[ωB97X] KSr2SbO in P4/mmm: calculated Eg^dir = 5.156 eV
[GW (G0W0@r²SCAN)] monoclinic Rb2YSbTe4 in P2/m, on the lattice of K2YSbTe4: calculated Eg^dir = 2.036 eV
[HSE06] trigonal RbGeAs in P3m1: calculated Eg^dir = 0.556 eV
[HSE06] loellingite FeAs2, at 8 GPa (remark: doubtful: the k-points may have missed a band edge, or a crossing of bands): calculated Eg^dir = 1.710 eV